Computed values

amorphous HfO₂ with 6.7 OH/nm², Hf(NO3)4 adsorbed on a full inhibitor layer of butanethiol (bound by BuSH + OH* → C4H9S* + H2O; 3.3 per nm²), 1.19 nm² cell | HSE06-D3(BJ)//r2SCAN+rVV10 (remark: not checked against measurements; includes a rearrangement of the surface; one patch of a glass that a learned potential made) | adsorption energy for molecular (undissociated) adsorption, negative if favorable: -1.16 eV
clean TiN (100) facet, reaction [C4H10N]* + Mo(CO)6 → [C4H10N]Mo(CO)5* + CO at a full inhibitor layer of butylamine (bound by BuNH2 → C4H10N* + ½ H2; 5.6 per nm²), less one molecule per cell,, 1.78 nm² cell | rev-vdW-DF2//r2SCAN+rVV10 (remark: not checked against measurements) | ΔE, separated reactants → adsorbed products: 0.75 eV | overall reaction energy, separated reactants to separated products: 0.86 eV
bare Ru(0001) surface, reaction C8H10N* + H2 → PhNMe2 + H* at a full inhibitor layer of N,N-dimethylaniline (bound by PhNMe2 → C8H10N* + ½ H2; 1.9 per nm²), 1.57 nm² cell | RPBE//r2SCAN+rVV10 (remark: r2SCAN+rVV10 missed its lab check on layers' densities and losses; a lower path may exist; the saddle may be that of another motion) | ΔE‡ (from the adsorbed state): 0.46 eV | apparent activation energy relative to the separated reactants: 0.60 eV | largest barrier from a minimum on the path itself: 0.84 eV
bare Cu(111) surface, reaction C2H5S2* → C2H4S + SH* at a full inhibitor layer of 1,2-ethanedithiol (bound by ethanedithiol → C2H5S2* + ½ H2; 6.1 per nm²), 1.48 nm² cell | transition-state theory on r2SCAN+rVV10 (remark: this method missed its lab check on layers' densities and losses; its electronic state is in doubt; with estimated vibrations) | Arrhenius Ea of the forward reaction at 250 °C: 1.72 eV | base-10 logarithm of the forward frequency factor in s⁻¹ at 250 °C: 13.3 | log10(kf/s⁻¹) at 250 °C: -3.3 | log10 of the reverse rate constant in s⁻¹ at 250 °C: 6.2
bare Co(0001), reaction Ru(tmm)(CO)3 → C7H5O3Ru* + H* (by C-H scission; Ru(tmm)(CO)3 = tricarbonyl(trimethylenemethane)ruthenium) at a full inhibitor layer of butanal (bound by butanal → C4H7O* + ½ H2; 6.1 per nm²), less one molecule per cell,, 1.47 nm² cell, gas at 10 Pa | transition-state theory on rev-vdW-DF2//r2SCAN+rVV10 (remark: not checked against measurements; an unconfirmed saddle; assumes that the H is carried off; the inhibitors move aside, over an unknown barrier; the reference layer relaxed to a lower form; the top may be a constrained point on the way into the layer; with estimated vibrations) | common logarithm of the net per-site reaction rate in s⁻¹ at 150 °C, competition from other reactions ignored: -20.5 | common logarithm of the net per-site reaction rate in s⁻¹ at 250 °C, competition from other reactions ignored: -16.8 | common logarithm of the net per-site reaction rate in s⁻¹ at 350 °C, competition from other reactions ignored: -14.3
amorphous MoO₃, OH coverage 4.1 nm⁻² (native MoOx model), reaction O-H* + MoO2Cl2 → O-MoO2Cl* + HCl at a full inhibitor layer of pyridine (bound by pyridine → C5H4N* + H*; 2.0 per nm²), less one molecule per cell,, 1.46 nm² cell, gas at 10 Pa | transition-state theory on rev-vdW-DF2//r2SCAN+rVV10 (remark: not checked against measurements; a lower path may exist; from a constrained structure, not a true saddle; its electronic state is in doubt; one patch of a glass that a learned potential made; the constraint may raise the top; with estimated vibrations) | kB T² d ln k/dT for the reaction from the adsorbed state at 400 °C: 1.09 eV | lg(k/s⁻¹) for the reaction starting from the adsorbed state, 400 °C: 5.1
amorphous SiO₂ with 4.1 OH/nm², reaction O-H* + MoCl5 → O-MoCl4* + HCl at a full inhibitor layer of (dimethylamino)dimethyl(octyl)silane (bound by SiMe2(nOct)(NMe2) + H* → SiC10H23* + C2H7N; 2.8 per nm²), 1.45 nm² cell | HSE06-D3(BJ)//r2SCAN+rVV10 (remark: not checked against measurements; a higher saddle may lie on the way; an unconfirmed saddle; one patch of a glass that a learned potential made; the slab has a lower form) | apparent activation energy relative to the separated reactants: 2.56 eV | ΔE‡ (from the adsorbed state): 3.54 eV | inhibitor-induced shift in transition-state energy (inhibited minus uninhibited surface, each at its best site): 3.07 eV
bare W(110) surface, reaction Ru(tmm)(CO)3 → C7H5O3Ru* + H* (by C-H scission; Ru(tmm)(CO)3 = tricarbonyl(trimethylenemethane)ruthenium) at a full inhibitor layer of pyridine (bound by pyridine → C5H4N* + ½ H2; 4.7 per nm²), less one molecule per cell,, 1.48 nm² cell, gas at 10 Pa | transition-state theory on r2SCAN+rVV10 (remark: not checked against measurements; assumes that the H is carried off; the inhibitors move aside, over an unknown barrier; the top may be a constrained point on the way into the layer; with estimated vibrations) | common logarithm of the net per-site reaction rate in s⁻¹ at 150 °C, competition from other reactions ignored: 0.4 | common logarithm of the net per-site reaction rate in s⁻¹ at 250 °C, competition from other reactions ignored: -0.3 | common logarithm of the net per-site reaction rate in s⁻¹ at 350 °C, competition from other reactions ignored: -0.8
amorphous Si3N4 with 4.3 NH2 and 4.3 NH per nm², tetrakis(dimethylamido)hafnium adsorbed on a full inhibitor layer of (3-aminopropyl)triethoxysilane (bound by APTES → SiC9H22NO3* + H*; 1.7 per nm²), less one molecule per cell,, 1.16 nm² cell | r2SCAN+rVV10 (remark: one patch of a glass that a learned potential made; the slab has a lower form) | shortest adsorbate–surface N–H distance (N of the adsorbate, H of the surface): 2.01 Å | shortest adsorbate–surface Hf–N distance (Hf of the adsorbate, N of the surface): 2.45 Å | precursor Hf height relative to the top of the undisturbed layer (highest heavy atom): -4.7 Å | adsorbate net charge from Bader analysis: -0.02 e
amorphous Al₂O₃ with 7.2 OH/nm², reaction O-H* + MoO2Cl2 → O-MoO2Cl* + HCl at a full inhibitor layer of trimethoxy(phenyl)silane (bound by SiPh(OMe)3 + H* → SiC8H11O2* + CH4O; 1.8 per nm²), 1.11 nm² cell | optB88-vdW//r2SCAN+rVV10 (remark: not checked against measurements; one patch of a glass that a learned potential made; the slab has a lower form) | apparent activation energy relative to the separated reactants: 0.08 eV | ΔE‡ (from the adsorbed state): 0.90 eV | ΔE, separated reactants → adsorbed products: 0.04 eV | overall reaction energy, separated reactants to separated products: -0.39 eV
bare Mo(110) surface, reaction [C6H12BO2]* + MoCl5 → Cl* + [C6H12BO2]MoCl4* at a full inhibitor layer of pinacolborane (bound by HBpin → BC6H12O2* + ½ H2; 2.6 per nm²), 1.54 nm² cell, gas at 10 Pa | transition-state theory on r2SCAN+rVV10 (remark: not checked against measurements; each molecule is taken to wait as the bound ion; from a constrained structure, not a true saddle; the adsorbed precursor is ionized, so this holds only at about one per cell; the top is only an upper limit; the top may be a constrained point on the way into the layer; with estimated vibrations) | common logarithm of the net per-site reaction rate in s⁻¹ at 250 °C, competition from other reactions ignored: 3.3 | common logarithm of the net per-site reaction rate in s⁻¹ at 400 °C, competition from other reactions ignored: 4.0 | common logarithm of the net per-site reaction rate in s⁻¹ at 550 °C, competition from other reactions ignored: 3.6